HfNbMoS6 (space group R3) was studied in rVV10 (remark: not the ground state), where its total magnetic moment per atom equals 0.15 Bohr magnetons per atom.

Within GGA-PBEsol, HfTi2CrN4 (space group Cmmm) (ε_[010] = -1%, uniaxial) is found to have a total magnetic moment per atom of 0.12 Bohr magnetons per atom.

Co3Si2 (space group R-3m) was studied in v2-sregTM, where its total magnetic moment per atom equals 0.24 Bohr magnetons per atom.

Co4SrBaO8 (space group P-31m) was studied in BEEF-vdW (remark: not the ground state), where its total magnetic moment per atom equals 0.70 Bohr magnetons per atom.

Bi2NiMn6 (space group P-62m) ((10-10) in-plane biaxial strain of -2%) was studied in GGA-PBEsol, where its total magnetic moment per atom equals 0.03 Bohr magnetons per atom.

Within r²SCAN, Ni4Fe3Co (space group P4/mmm) (shear strain of +4.5% between the [100] and [001] directions) is found to have a total magnetic moment per atom of 1.65 Bohr magnetons per atom.

Within GGA-PBEsol, Co6Ir3MoNb2 (space group Pmmm) is found to have a total magnetic moment per atom of 0.02 Bohr magnetons per atom.

Al2Cu4Co (space group I4mm) was studied in optB86b-vdW, where its total magnetic moment per atom equals 0.21 Bohr magnetons per atom.